DFT results

optB88-vdW//rev-vdW-DF2 run on the reaction SiH2Cl2* → SiHCl2* + H* on Si-terminated IrSi(011) (axes b < a < c) precovered with 10.2 F per nm², 1.57 nm² cell (remark: the same calculation in rev-vdW-DF2 missed its lab check on clean surfaces' barriers; the layer has a lower arrangement that the search missed; the surface itself rearranges; counts from the reactant's rearranged layer; the search may have missed a lower arrangement of the layer; may include a further rebuilding of the surface; it binds differently on the clean surface) finished: energy of the transition state less that on the clean surface, both relative to the gas = 0.72 eV
harmonic transition-state theory on RPBE//rev-vdW-DF2 run on Cl loss from SiH₃Cl* to give SiH₃* and Cl* on the Si-terminated (101̄2) facet of NbSi₂ already carrying 5.2 I adatoms per nm², surface cell area 1.53 nm² (remark: the layer rearranges into a higher form than its reference, and a lower one may exist; an adsorbed state may be short-lived; the saddle has no imaginary mode on a rigid slab; the surface itself rearranges) finished: log10 of the backward rate constant in s⁻¹ (300 °C, per site at unit coverages) = 1.7
B3LYP-D4/C-PCM run on Ge–O bond cleavage in Ge(OH)₃-OSiH₃, a cluster model of oxidized SiGe, via acidic hydrolysis with H₃O⁺ in aqueous solution, no further explicit solvent waters, etchant at 1 M, associative pathway (remark: this method missed its lab check; with so few waters the barrier may be far off) finished: Gibbs energy rise at 25 °C (between the two points that set ωB97M-V's barrier) = 63.0 kJ/mol
r²SCAN run on cubic indium monophosphide (F4̄3m), cadmium dopant on an indium site adjacent to phosphorus on the indium site, charge +1, Cs symmetry, local vibrational mode: the highest of 9 found about its light atoms (remark: further local modes may be missing) finished: harmonic wavenumber = 395 cm-1, harmonic wavenumber (64-site cell, one k-point) = 397 cm-1
r2SCAN+rVV10 run on amorphous SiOₓ with x = 1.75 (modelled as Si40O70), reaction Si-O + HCl → Si-Cl + H-O of one molecule with one Si-O bond, at one 1.65 Å bond picked for a low transition state, with the attacked Si bonded to 3 O and 1 Si, and the leaving O to 2 Si at an angle of 135° to the bond, in the product (remark: the glass is a bond-switching model) finished: distance from the attacked Si to the leaving O = 3.10 Å, distance from the attacked Si to the molecule's Cl = 2.06 Å, distance from the molecule's Cl to the transferred H = 3.22 Å, distance from the leaving O to the transferred H = 0.97 Å
rev-vdW-DF2 run on gaseous Fe(C9H10BN6)2 (C9H10BN6 has SMILES c1cnn([BH-](n2cccn2)n2cccn2)c1), from the P42/ncm crystal, 4 f.u. per primitive cell finished: dipole moment = 0.00 D, lowest harmonic wavenumber = 51 cm-1, mean Fe-N bond length = 1.938 Å
r2SCAN with semicore states run on a-InGaZnO (In:Ga:Zn = 1:2:1), Ga atom (bonded to 4 O at 1.83 to 1.84 Å), non-defective cell, melt-quench realization 8 (remark: such values missed their lab check; a learned potential made the glass; the sign means little, as η is near 1) finished: quadrupole coupling C_Q of ⁷¹Ga = -3.6 MHz
rev-vdW-DF2 run on Cu(acac)2* ⟶ Cu(acac)* + acac* over Al-terminated θ-CuAl₂(001) at a precoverage of 2.7 C₂H₅ nm⁻², 1.83 nm² cell, acac: acetylacetonate (remark: this method missed its lab check on clean surfaces' barriers; the surface itself rearranges; it may split as it lands; the saddle has no imaginary mode on a rigid slab; an earlier saddle may be higher) finished: activation barrier from the adsorbed reactant = 0.51 eV
r2SCAN+rVV10 run on amorphous silicon oxycarbide with 9% C and no H (modelled as Si42C10O64), one NO molecule, at one cell's bottleneck, in a ring of 8 Si, 1 C and 7 O atoms, centred 2.29 Å from the nearest atom of the undisturbed glass, closest contact O to O 2.50 Å (remark: the glass is a bond-switching model; the search can miss sites where the gas takes an electron or reacts; the barrier is only a lower bound for its path) finished: length of the hop over the barrier = 2.9 Å, largest net move of an atom of the glass in the hop over the barrier = 0.2 Å, barrier of that single hop from its shallower side (at coarser settings) = 0.02 eV, barrier of that single hop from its deeper side (at coarser settings) = 0.73 eV
ωB97M-V/SMD//B3LYP-D4 run on F⁻-induced Ge-Ge bond breaking in Ge(GeH₃)(OH)₂-GeH₃ (a germanium cluster model) in water, 4 added explicit waters, c(etchant) = 1 mol/L, along the associative path (remark: this method missed its lab check) finished: Gibbs energy of the product complex relative to the separated reactants (25 °C) = 39.3 kJ/mol
PBEsol ΔSCF on r2SCAN geometries run on corundum (aluminum(III) oxide), zinc dopant on an aluminum site adjacent to a copper interstitial, charge 0, atom: Zn with 6 O at 1.89 to 2.33 Å, part of the defect (remark: such values missed their lab check, which had only other elements) finished: core-level Zn 2p binding-energy shift (relative to Zn on Al's site at charge -1) = 0.79 eV
rev-vdW-DF2//r2SCAN+rVV10 run on (2×1) Si₀.₅Ge₀.₅(100) with one hydrogen atom chemisorbed on each atom of the surface dimers, etch step (*Ge)2(*GeH)Si(OH) + H2O(g) → (*Ge)2Si(OH)2 + *GeH2 (H2O breaking the Si-Ge dimer bond), 1.22 nm² slab cell, reaction at the Si with starting bonds of 1.66 Å to O and 2.39, 2.39 and 2.46 Å to Ge, of which the 2.46 Å one is cleaved (remark: r2SCAN+rVV10 missed its lab check on barriers; one random arrangement of the alloy) finished: activation barrier (from the adsorbed state) = 1.19 eV
r2SCAN+rVV10 run on amorphous InGaZnO₄ surface with 6.9 OH groups per nm², band of the scissor of CH2 bonded to C and N (mixed with the antisymmetric deformation of CH3 bonded to C; 2 modes per cell) at the reacting site before the step O-SiH2(NEt2)* + H2O → O-SiH2(OH)* + HNEt2 (earlier: SiH2(NEt2)2 binds at O-H and loses NEt2 as HNEt2), cell area 1.2 nm² (remark: one small patch, and a learned potential made the glass) finished: share of the named motion in the band = 62 %
HSE06 run on 2H-aluminium nitride, hafnium dopant on an aluminum site, charge -1, spin 1, about Cs symmetry, nucleus: Al with 4 N at 1.90 to 1.94 Å, 2.9 Å from the atom with the most spin, mean of 2 alike (remark: the ground state is unsure) finished: quadrupole coupling eQVzz/h of ²⁷Al = -3.66 MHz, field-gradient asymmetry η = 0.57, net spin on the atom (in its Voronoi cell) = 0.159 electrons, net s spin on the atom (in its PAW sphere) = 0.002 electrons, net p spin on the atom (in its PAW sphere) = 0.017 electrons, net d spin on the atom (in its PAW sphere) = 0.017 electrons
r²SCAN run on substitutional S on the Co sublattice at the B20 CoSi(001)/bcc Ta(110) coincidence interface, on the Co site 0.2 Å from the interface, 1 solute atom per 1.15 nm², 6:15 surface cell match, 1° rotation, Ta strained by 2.7% and -3.2% (remark: not checked against measurements; an idealized interface, with no sites tried inside the Ta; r2SCAN probably overstates its magnetism; a lower, rearranged form isn't counted; the host has moments that may be an artifact; the interface was relaxed in a higher electronic state; the solute relaxes over 1 Å off that site) finished: segregation energy from a substitutional site in bulk CoSi (negative if bound) = -3.51 eV
ωB97M-V//r2SCAN+rVV10 run on hydroxylated monoclinic HfO2(-111), with 2.3 terminal OH and 2.3 bridging OH per nm², reaction O-H* + SiMe3(OMe) → O-SiMe3* + MeOH (first ligand exchange), 1.31 nm² cell (remark: r2SCAN+rVV10 missed its lab check on barriers; the barrier may be largely the molecule's release from another site; the path ends above the lowest product, and the step's own rise may be far lower; the saddle covers only part of the step) finished: overall barrier (largest rise from any state to a later one, desorption included) = 1.39 eV
one-shot HSE06 on r2SCAN+rVV10 orbitals and geometries run on a free-standing (110) film of 6 cation layers cut from rutile (P42/mnm) SnO2, 2×1 cell, bare, doped with 1 Zn for Sn and 1 O vacancy per 43 Å² cell, dopants in the outermost cation layer (remark: not checked against measurements; the k-mesh can miss a band edge) finished: ionisation energy (face near the dopants) = 7.86 eV, ionisation energy (far face) = 8.54 eV, electron affinity (face near the dopants) = 5.61 eV, electron affinity (far face) = 6.30 eV, computed band gap (counting any surface states) = 2.25 eV
r2SCAN ΔSCF run on monoclinic HfO₂(010) between tungsten(110) electrodes, Hf atom (bonded to 5 O at 2.08 to 2.17 Å and 1 W at 3.18 Å; 4.3 Å from the defect's centre; 3.0 Å into the monoclinic HfO2(010) from the electrode's outer plane) at C on O's site (1.4 Å outside the electrode's outer plane) in a stack (remark: atoms' shifts narrowly missed their lab check; one small model of the interface; atoms move off their sites; without the defect, a final state screened by an electron from the metal, up to 1 eV under the poorly screened one; a final state screened by an electron from the metal, up to 1 eV under the poorly screened one; the frozen core made Hf's shifts 21% too large in test molecules) finished: core-level Hf 4f binding-energy shift (relative to the same atom without the defect) = -0.10 eV
HSE06-D3(BJ) on r2SCAN+rVV10 geometries run on antiparallel bilayer of GaSe-type AlS on GaS midway between AbbA BaaB and AbbA CbbC stacking, atomic planes listed from the bottom, A/B/C for anions, layers strained to share one in-plane unit cell (remark: not checked against measurements; sensitive to the layer spacing, which this method didn't relax) finished: energy relative to AbbA BaaB stacking = 16.55 meV per unit cell
r2SCAN+rVV10 run on bare Ru(0001), gain peak (mostly the antisymmetric C-H stretch of CH3 bonded to C; the lower in wavenumber of 2 such) in the infrared difference spectrum (after less before, reacting groups only, field normal to the surface, 20 cm-1 line width) of the step ZnEt2 → ZnEt* + Et*, 1.0 nm² cell (remark: not checked against measurements; the product may have lower forms) finished: infrared intensity gained (per cell, as that of one line of the same height) = 20 km/mol
TASK on r2SCAN+rVV10 geometries run on W-doped 2H-MoTe₂ (P63/mmc) with 4.17% of Mo sites substituted (5.4×10²⁰ cm⁻³), layered bulk, neutral dopants in a periodic supercell, undoped r2SCAN+rVV10 lattice parameters, without SOC (remark: not checked against measurements) finished: dopant scattering potential for electrons (rms matrix element times cell volume, between states 0.59 Å⁻¹ apart and 0.02 eV from the band edge) = 3 eV Å³
RPBE run on zirconium(IV) oxide (ZrO₂) (Pca2₁), polar orthorhombic, axes b < c < a, uniaxial tension along [100], other stresses relaxed finished: true tensile stress (at 1% tensile strain) = 1.58 GPa, true tensile stress (at 1.38% tensile strain) = 1.98 GPa, true tensile stress (at 1.75% tensile strain) = 2.24 GPa, true tensile stress (at 2.1% tensile strain) = 2.28 GPa
ωB97M-V/SMD//B3LYP-D4 run on aqueous-phase scission of the tungsten–oxygen bond in WO₂(OH)-OWO₂OH (a molecular model for WO₃) by the F⁻ ion, 6 extra explicit H2O, [etchant] = 1 M, incoming ligand coordinates to the metal first (remark: this method missed its lab check; includes the metal's uptake of water; the metal may hold too few waters; forms with a further bridge, which can be much lower, were left out) finished: electronic energy of the reactant complex relative to the separated reactants = -164.4 kJ/mol, electronic energy of the first transition state relative to the separated reactants (W-F forms) = -135.4 kJ/mol, electronic energy of the intermediate relative to the separated reactants (with the bond whole and a new group other than water on the metal) = -192.7 kJ/mol, electronic energy of the second transition state relative to the separated reactants (W-O breaks) = -135.7 kJ/mol, electronic energy of the product complex relative to the separated reactants = -147.2 kJ/mol
LAK on r2SCAN geometries run on MgZnO2 (Pmc21) with Al on 6.25% of the Mg sites (1.3×10²¹ cm⁻³), ordered alloy, periodic array of neutral dopants, at the undoped r2SCAN lattice, no spin-orbit coupling (remark: not checked against measurements) finished: dopant scattering potential for electrons (rms matrix element times cell volume, between states 0.74 Å⁻¹ apart and 1.26 eV from the band edge) = 26 eV Å³